First-principles data

Ge5 S3 Sn1 Te3 [Cm] | PET-OMat-S (machine-learned potential) (remark: without LO-TO splitting) | top zone-centre optical mode: 262 cm-1
Co1 Ni2 Pt1 Si4 [I4mm] | PBEsol (remark: without LO-TO splitting) | top zone-centre optical mode: 445 cm-1
AlB4N5 [I-4] | GFN1-xTB (tight binding) (remark: without LO-TO splitting) | top zone-centre optical mode: 936 cm-1
Al2 Co8 Mo1 Ti1 [P3m1] | r2SCAN (remark: doubtful; without LO-TO splitting) | top zone-centre optical mode: 384 cm-1